Computed values

With anisotropic Eliashberg theory in PBEsol, we obtain for Hf₃PdH₂ (Pmmm) a superconducting temperature by anisotropic Eliashberg theory of 3.7 K.
With r2SCAN, we obtain for NaMgAs (P4/nmm) a formation energy of -0.79 eV per atom.
Calculations on Li₈PtN₂ (P6/mmm) with HSE06 yield a calculated band gap of 0.00 eV.
With r2SCAN, we obtain for Ca₂IrH₆ (Fm-3m) a plasma energy in r2SCAN of 2.96 eV, a resistivity at 300 K of a square wire 8 nm wide in r2SCAN of 50.4 μΩ cm, a phonon-limited resistivity at 77 K by Ziman's formula in r2SCAN of 3.03 μΩ cm, a rise of the phonon-limited resistivity with temperature at 300 K of 0.46 % per K, a Drude lifetime of the electrons at 300 K in r2SCAN of 23.6 fs and a ratio of the highest to the lowest resistivity by direction in r2SCAN of 1.
Calculations on ordered Na₀.₅Li₀.₅HgSb (P-4m2) with r2SCAN yield a density of 7.06 g/cm³, an energy above competing phases of 50 meV/atom, a cohesive energy of 1.74 eV/atom and a states at Fermi level of 0.02 per eV per atom.
Calculations on Ca2IrH5 (I4mm) with r2SCAN yield a calculated least direct gap of 1.04 eV.
With PBEsol, quasi-harmonic to first order, we obtain for CrP2 (Cmc21) a mean linear thermal expansion at 300 K by PBEsol of 6.8 10⁻⁶/K, a mean linear thermal expansion from 300 to 1000 K by PBEsol of 8.0 10⁻⁶/K, a mean Grüneisen parameter at 300 K by PBEsol of 1.34 and a thermal pressure coefficient at 300 K by PBEsol of 3.61 MPa/K.
Calculations on TiW₂ (I4/mmm) with anisotropic Eliashberg theory in PBEsol yield a superconducting temperature by anisotropic Eliashberg theory of 2.4 K.
With r2SCAN+rVV10 with independent particles and HSE06's gap, we obtain for RbAuCl₃ (C2/m) an electronic permittivity by independent particles of 8.24 and a spread of the onset of absorption between polarisations of 0.93 eV.
With PBEsol, we obtain for Pt7Ag (Fm-3m) a logarithmic mean energy of the phonons that couple of 11.7 meV, a London penetration depth without defects of 32 nm, a coherence length without defects of 1957 nm and a product of λ and the phonons' mean square energy of 69 meV².
With PBEsol, we obtain for ScZrMo2C4 (P-3m1) a density of 7.09 g/cm³ and a states at Fermi level of 0.41 per eV per atom.
Calculations on Sc₂RuAg₂ (I4/mmm) with phonons alone in r2SCAN, at 300 K yield a mean free path of electrons at 300 K in r2SCAN of 10.9 nm.